{"compound": "niobium dioxide (NbO2)", "space_group": "I4_1/amd, #141", "experiment": "NbO2 (tetragonal, I41/a): density = 5.9 g/cm³ (theoretical density)", "method": "r2SCAN", "lattice parameter a [Å]": 4.014, "c lattice constant [Å]": 8.802, "mass density [g cm⁻³]": 5.851, "average nearest-neighbor distance ⟨dNN⟩ [Å]": 2.007, "shortest O–X distance (X in the first shell) [Å]": 2.007, "longest center-to-vertex distance in the O coordination polyhedron [Å]": 2.151}
{"compound": "ordered Ge1.5Si1.5N4", "space_group": "P-6, #174", "system": "[11-20] axis strained uniaxially by -1%", "method": "PBEsol", "lattice parameter a [Å]": 7.841, "c lattice constant [Å]": 2.998, "mass density [g cm⁻³]": 4.341, "average nearest-neighbor distance ⟨dNN⟩ [Å]": 1.763, "shortest N–X distance (X in the first shell) [Å]": 1.731, "longest center-to-vertex distance in the N coordination polyhedron [Å]": 1.854}